First-principles data

clean Cu(110) single-crystal surface, ordered monolayer of the thiol C8H18S (R-SH → RS* + ½ H2, R = octyl), 5.58 molecules per nm², 1 per cell | rev-vdW-DF2 (remark: this kind of calculation missed its lab check; without the metal adatoms that real thiolates bind; such tilts were far too large) | cant angle of the chains from the surface normal: 23 degrees
4H-SiC, Sc$_{\mathrm{Si}}$-C$_{\mathrm{i}}$ complex, 4H polytype, charge 0, spin 1/2, on the quasi-cubic site of Si, about Cs symmetry, nucleus: Sc with 6 C at 2.09 to 2.61 Å, part of the defect, 2.34 Å from the atom with the most spin | HSE (remark: not checked against measurements) | scandium-45 quadrupole coupling constant (QCC): -31.5 MHz | asymmetry parameter η: 0.71
[VO(C$_2$HO$_4$)(C$_2$H$_2$O$_4$)(OH)(H$_2$O)$_2$]+ (solvent: water), distorted octahedral, singlet, ligand bound by 2 carboxyl O, protonated at carboxyl O ×3; ligand, in any protonation state: oxalate | ωB97M-V/SMD//B3LYP-D4 with no outer waters | E$_{HOMO}$: -11.055 eV | LUMO level (possibly a diffuse orbital): -1.697 eV | gas-to-solution transfer energy (continuum solvent model): -354.1 kJ mol⁻¹ | dipole moment in the center-of-mass frame: 14.11 D
amorphous In-Zn oxide (In:Zn = 2:1), Zn atom (bonded to 4 O; 2.17 Å from the defect) at interstitial H (charge -1; as a hydroxyl; nearest metals Zn at 2.2 Å, In at 2.3 Å, In at 2.4 Å, In at 2.6 Å and Zn at 2.7 Å) | HSE06 on r2SCAN geometries (remark: such values missed their lab check; a learned potential made the glass; it may ionize in a larger cell; metals trap two of the electrons, and in HSE06 such forms are almost never as stable as charge +1; includes a lasting rearrangement of the glass) | electric quadrupole interaction constant C_Q(⁶⁷Zn): 26.6 MHz
gaseous Mo(EtCp)(CO)2(NO), name: dicarbonyl(ethylcyclopentadienyl)(nitrosyl)molybdenum | G0W0@ωB97X-D3(BJ)//ωB97X-D3(BJ) (remark: not checked against measurements) | ionization energy of occupied level 1, counted from the highest, degenerate levels grouped: 7.7 eV | ionization energy of occupied level 2, counted from the highest, degenerate levels grouped: 8.1 eV | ionization energy of occupied level 3, counted from the highest, degenerate levels grouped: 8.4 eV | ionization energy of occupied level 4, counted from the highest, degenerate levels grouped: 9.7 eV | ionization energy of occupied level 5, counted from the highest, degenerate levels grouped: 12.8 eV | ionization energy of occupied level 6, counted from the highest, degenerate levels grouped: 13.6 eV
non-crystalline Ga-Zn oxide of metal composition Ga:Zn = 1:2, O atom (bonded to 2 Ga and 2 Zn; 3.40 Å from the defect) at an O vacancy holding two H (charge +2; as one H on metal and a hydroxyl; the missing O was bonded to 2 Ga and 1 Zn; nearest metals Ga at 1.9 Å, Ga at 1.9 Å, Ga at 2.9 Å, Zn at 3.0 Å and Zn at 3.3 Å) | LAK on r2SCAN geometries (remark: such values missed their lab check; a learned potential made the glass) | NQCC C_Q for ¹⁷O: -2.21 MHz
AlOs (Pm-3m, #221), vacancy-mediated migration of Re, on Al's site, paired with a vacancy of Al | optB86b-vdW on r2SCAN geometries (remark: not checked against measurements; in the lowest pair an atom of Os has filled the Al vacancy and left its own site empty) | solute–vacancy binding energy (positive = attractive): 0.42 eV
shorted FeCAP made of (111)-oriented Pca21 ZrO$_2$ and Ru(0001) electrodes, 6 cation planes thick, hcp Ru strained to fit the film, abrupt single-domain model, polarization counted from cubic fluorite, with 1/2 F added for each outermost cation at its top interface, at the bottom electrode | r2SCAN+rVV10 (remark: this method missed its lab check; rough, as the potential in the film isn't linear; includes any change in the interface's bonding) | electron barrier with polarization pointing away from the electrode minus that with it pointing toward the electrode: -0.16 eV | effective screening length λ$_{eff}$: -0.019 angstrom
tetragonal TiPbO$_3$ (P4mm, #99), Mn$_{\mathrm{Ti}}$ center | HSE (remark: less sure for a partly filled d or f shell; a charge may not be stable; the host's gap is unsure; this method missed its lab check) | charge-state transition level (2−/3−) referenced to the VBM: 2.91 eV | charge-state transition level (2−/3−) under the CBM: 0.21 eV
Ga/V co-doped tetragonal ZrO$_2$ (P42/nmc) with 9.38% Ga and 9.38% V on the cation sites, stress-free, one quasi-random Zr26Ga3V3O64 cell | r2SCAN+rVV10 (remark: the tetragonal cell is distorted, and is tetragonal only on average) | cell volume divided by the number of cation sites: 33.53 Å3
splitting of CHCHCH* into C$_2$H$_2$* and CH* on the NiAl(100) surface with aluminum as the outermost layer | rev-vdW-DF2 (remark: this method missed its lab check; a much lower path may exist) | E$_{TS}$ − E$_{IS}$, with the adsorbed reactant as initial state: 2.06 eV
zinc-blende InP, B$_{\mathrm{P}}$ center, neutral, 2 unpaired electrons, 1e20 defects/cm³ | HSE06 (partly with r2SCAN force constants) + T-matrix and Boltzmann transport (remark: the same calculation in r2SCAN missed its lab check; leaves out scattering by the defect's spin or reorientation; rough, as its electronic state depends on the k-points) | loss of lattice thermal conductivity (LTC) at 300 K: 77 % | extra thermal resistivity at T = 300 K: 47 m K/kW
a single Ge adatom on bare GaN(10-10) | r2SCAN+rVV10 (remark: not checked against measurements; a lower site may have been missed; one such structure, met by chance) | E$_{ads}$ relative to the isolated atom, incorporated or surface-restructured configuration: -3.519 eV
C diffusion along the coincidence interface of Cu(111) with Ta-terminated WC-type TaN(0001), matched at 4:3 surface cells, rotated by 30°, TaN strained by -0.6% and -0.6% | r²SCAN (remark: this method missed its lab check; an idealized interface; some host atoms leave their sites in the lowest form) | diffusion barrier of interstitial C along [-101]: 0.36 eV | diffusion barrier of interstitial C along [1-21]: 0.36 eV
(101) surface of α-cristobalite SiO$_2$ with 4.9 Q³ silanols/nm², band of the Si-O stretch of OH bonded to La and Si (2 modes per cell) at the reacting site before the step La-O-H* + Hf(NMe2)4 → La-O-Hf(NMe2)3* + HNMe2 (earlier: LaCp3 binds at O-H and loses Cp as CpH, then H2O replaces the grafted group's Cp with OH, releasing CpH (twice)), 1.6 nm² cell | rev-vdW-DF2 (remark: other bonds also changed, which the equation doesn't show) | avg. bond length (stretching bonds): 1.638 angstrom
beta-Ga$_2$O$_3$ (C2/m, #12), Os$_{\mathrm{Ga}}$ center, on the Ga site with 6 O neighbours at a mean 2.00 Å, net spin 2 μB at charge +1 and 1 μB at charge 0 | DD-r2SCAN (remark: the host also self-traps holes; such values missed their lab check) | classical (Franck-Condon) emission energy for radiative hole capture at charge 0: 3.19 eV | vertical photoionisation energy for hole release from charge state +1: 4.92 eV
RuOF$_4$* on CO-precovered Ru(0001), 7.9 CO nm⁻², 1.02 nm² cell | rev-vdW-DF2 | nearest-neighbor distance from adsorbate Ru to surface Ru: 2.45 angstrom | shortest adsorbate-to-substrate F–Ru bond distance: 2.12 angstrom | shortest adsorbate-to-substrate O–Ru bond distance: 2.00 angstrom | largest Ru-F bond length inside the adsorbate: 2.08 angstrom | internal Ru-O bond length of the adsorbate: 2.11 angstrom
β-Si$_3$N$_4$ (0001) surface without adsorbates, surface N atom (bonded to 2 Si, and to Si of the adsorbate; 0.2 Å below the adsorbate-free surface's top heavy atom) beside reacted SiH3(NiPr2) (split into C6H14NSi (on N and Si), H (on Si) and 2 × H (on N)), coverage 0.67 per nm² | HSE06 ΔSCF on r2SCAN+rVV10 geometries (remark: its lab check passed, but had no case like this; the surface is metastable, as it has a lower form; other products may be lower) | N 1s binding energy (referenced to the vacuum level of the adsorbate-free surface, calibrated to one measured line): 402.82 eV | N 1s BE shift from the substrate signal: 0.16 eV
gas-phase reaction MgCp(SiH3) → MgCp + SiH3 | a collision-limit estimate on ωB97M-V//PBE0-D3(BJ) (remark: not checked against measurements) | maximum possible log10 k∞ at 200 °C, k∞ in s⁻¹: -12.0 | maximum possible log10 k∞ at 300 °C, k∞ in s⁻¹: -6.8 | maximum possible log10 k∞ at 400 °C, k∞ in s⁻¹: -3.2
clean TiN(100), surface Ti atom (bonded to 5 N, and to N of the adsorbate; 0.1 Å below the adsorbate-free surface's top heavy atom) beside the adsorbed product of the step SiH2(NHtBu)2 → SiH2(NHtBu)* + NHtBu*, coverage 0.86 per nm² | r2SCAN ΔSCF on r2SCAN+rVV10 geometries (remark: its lab check passed, but had no case like this; the program warned about the relaxation's electronic state; the product may have lower forms) | Ti 2p3/2 BE shift from the substrate signal: 0.00 eV | initial-state term of ΔE$_B$(Ti 2p3/2) relative to the substrate line: 0.09 eV | core-hole screening contribution to the Ti 2p3/2 BE shift relative to the substrate signal: -0.09 eV
non-crystalline In-Zn oxide of metal composition In:Zn = 1:5, O atom (bonded to 4 Zn; 3.09 Å from the defect) at an O vacancy with one H 3.5 Å away (charge -1; as H on metal; the missing O was bonded to 1 In and 3 Zn; the metals nearest to the vacant site are In at 1.6 Å, Zn at 1.9 Å, Zn at 2.6 Å, Zn at 2.6 Å and Zn at 3.0 Å) | HSE06 on r2SCAN geometries (remark: such values missed their lab check; a learned potential made the glass; metals trap two of the electrons, and in HSE06 such forms are almost never as stable as charge +1; includes a lasting rearrangement of the glass) | NQCC C_Q for ¹⁷O: 2.73 MHz
non-crystalline In-Zn oxide of metal composition In:Zn = 5:1, O atom (neighbours In at 2.18 Å (which has 6 O), In at 2.19 Å (5 O), In at 2.21 Å (5 O), In at 2.36 Å (5 O); 3.35 Å from the defect) at an O vacancy holding one H (charge +1; as H on metal; the missing O was bonded to 1 In and 2 Zn; nearest metals Zn at 1.8 Å, Zn at 1.9 Å, In at 2.0 Å, In at 3.2 Å and In at 3.7 Å) | LAK on r2SCAN geometries (remark: such values missed their lab check; a learned potential made the glass; the sign means little, as η is near 1) | NQCC C_Q for ¹⁷O: 1.76 MHz | electric field gradient asymmetry parameter: 0.98
substrate-free Hf$_{0.5}$Zr$_{0.5}$O$_2$ film 6 cation layers thick, cut parallel to the (001) plane of the monoclinic P21/c crystal, Hf and Zr in alternate planes, 2×1 cell, bare, doped with 2 Gd for Hf and 1 O vacancy per 53 Å² cell, dopants in the second cation layer at the face with the lower vacuum level before doping | r2SCAN+rVV10 (remark: not checked against measurements; includes a lasting rearrangement of the host) | doping reaction energy (reactant: bixbyite Gd$_2$O$_3$, by-product: monoclinic HfO$_2$): 0.495 eV per Gd | doping-induced change in the work function difference between faces (initially higher vacuum-level face minus initially lower): 0.57 eV
BN (F-43m), Cu on B's site, net spin 2 μB at charge 0 and 1 μB at charge -1, in a metastable form at charge 0 | DD-r2SCAN | charge-state transition level (0/−) referenced to the VBM: 2.22 eV | charge-state transition level (0/−) under the CBM: 4.46 eV